Simulation summary

underdense amorphous InGaZnO4 of density 5.53 g/cm³, O atom (bonded to 2 Ga and 1 Zn; 3.86 Å from the defect) at interstitial H (charge -1; as a hydroxyl; nearest metals Zn at 2.6 Å, In at 2.8 Å, Ga at 2.9 Å, Ga at 2.9 Å and In at 3.1 Å)
functional: DFT (r2SCAN)
remark: not checked against measurements; a learned potential made the glass; it may ionize in a larger cell; metals trap two of the electrons, and in HSE06 such forms are almost never as stable as charge +1; without the cell's charged background, about 0.2 eV higher per unit of positive charge; with the core hole its sign may differ
O 1s binding energy shift without final-state effects, relative to the O average in the defect-free film: 0.09 eV
defect-induced initial-state shift in the O 1s binding energy of the same atom: -0.20 eV